{"formula": "Zn5Cu5Li2", "sg": "No. 156", "xc": "r²SCAN, from the optical spectrum", "intraband plasma frequency [eV]": 7.82}
{"formula": "TmS", "sg": "No. 225", "xc": "r²SCAN+rVV10, from the optical spectrum", "intraband plasma frequency [eV]": 7.37}
{"formula": "SnAl2Cu13S16", "sg": "No. 8", "xc": "r²SCAN, from the optical spectrum", "intraband plasma frequency [eV]": 1.43}
{"formula": "Li2Si", "sg": "Pnma", "xc": "r²SCAN, from the optical spectrum", "intraband plasma frequency [eV]": 4.23}
{"formula": "AlZnCuAgSe4", "sg": "No. 82", "xc": "r²SCAN+rVV10, from the optical spectrum", "intraband plasma frequency [eV]": 2.37}
{"formula": "ZnHg6Na", "sg": "No. 121", "xc": "r²SCAN+rVV10, from the optical spectrum", "intraband plasma frequency [eV]": 4.79}
{"formula": "Bi7Te", "sg": "No. 164", "xc": "r²SCAN+rVV10, from the optical spectrum", "intraband plasma frequency [eV]": 1.51}
{"formula": "La2C2N", "sg": "No. 141", "xc": "r²SCAN, from the optical spectrum", "intraband plasma frequency [eV]": 3.68}